DFT results

We ran PW91 on an AgAu$_3$(010) slab (No. 12) (5.7 Å thick film) and found that its density of states within about 0.2 eV of the Fermi level is 0.358 states/eV per atom.

When a (110)-oriented film of GaLi$_2$PTe (slab thickness of about 10 Å, indexed in the ordered cell, Li atoms nearest the surface replaced with Cu) is calculated with DFT (PBE), the mean distance to the nearest neighbour is 2.479 Å, the height between the outermost atoms is 7.991 Å and the distance from a replaced site to the nearest atom of the rest of the film is 2.303 Å.